[r2SCAN meta-GGA] orthorhombic GaInPSb in #25, +2% (100) biaxial strain: distance from Ga to its farthest first-shell neighbor = 2.664 Å, strain along the (100) plane normal = -1.116 %